Computed values

SnFe$_{3}$, slab model of the (10-10) surface, about 9 Å thick, with germanium in place of the outermost tin
functional: r²SCAN
magnetic moment per atom: 1.92 μB/atom

GdTlTe2 in R-3m, (11-20) surface, 8.8 Å film
functional: GGA-PBEsol
magnetic moment per atom: 1.75 μB/atom